| compound | space group | functional | result |
|---|---|---|---|
| SrZnGaAl2 | Imm2 | r2SCAN meta-GGA | zz component of the Sr electric-field-gradient tensor in its principal axis system 2.06 ×10²¹ V/m²; asymmetry parameter of the electric field gradient at Sr 0.06; unsigned quadrupole coupling constant (QCC) of Sr 15.2 MHz; highest-frequency Sr NQR line 2.53 MHz; zz component of the Zn electric-field-gradient tensor in its principal axis system -3.43 ×10²¹ V/m²; asymmetry parameter of the electric field gradient at Zn 0.02 |
| CaTaB$_{4}$ (calcium tantalum boride) | #191 | r2SCAN meta-GGA | B$_{0}$ 200 GPa |